Computed values

formula, case, functional, remark, Al3Sc/Mo2N interfacial spacing (Al3Sc underneath) [Å], "min. Al-N interatomic distance, Al3Sc/Mo2N (bottom interface) [Å]", "min. Al-Mo interatomic distance, Al3Sc/Mo2N (bottom interface) [Å]", "min. Sc-N interatomic distance, Al3Sc/Mo2N (bottom interface) [Å]", "min. Sc-Mo interatomic distance, Al3Sc/Mo2N (bottom interface) [Å]"
L12 Al3Sc(111) / 4 atomic planes of Mo2N (fcc metal with ordered N in half of its octahedral holes)(001) / L12 Al3Sc(111) junction, "listed from the bottom up, matched at 3:5:3 surface cells, strained by up to 2.6%, close-packed rows parallel, the two leads twinned", r2SCAN meta-GGA, an idealized interface, 2.40, 2.04, 2.67, 2.28, 2.93